Computed values

Crystal, Space group, Method, Remark, Result
Hf2O9Pb3Sn, "P4/mmm, tetragonal", SevenNet-l3i5 (machine-learned potential), without LO-TO splitting, highest-frequency Γ mode without LO–TO splitting 718 cm⁻¹
C2GeTi3 MAX phase, -, DFT-LDA, -, volume per atom 11.7 Å^3/atom